Computed values

optB88-vdW predicts that AuSbTe (No. 15) has an average electron effective mass of 0.15 m₀.
MGGAC gives C10H12O8 (P-1) (remark: doubtful) an average electron effective mass of 5.83 m₀.